| formula | space group | system | method | remark | result |
|---|---|---|---|---|---|
| Zn<sub>4</sub>B<sub>6</sub>O<sub>13</sub> | I-43m, No. 217 | zinc self-interstitial (Zn<sub>i</sub>) | r²SCAN with HSE06 band edges | further charges may be stable | unpaired electrons (charge +2) 0.00; unpaired electrons (charge +1) 1; unpaired electrons (charge 0) 0.00 |
| Ti<sub>4</sub>Cr<sub>3</sub>Mn<sub>5</sub> | Amm2, No. 38 | (100) face, Ti-terminated, with Cr, Ti and CrMn<sub>2</sub> beneath | r2SCAN | - | work function 4.01 eV |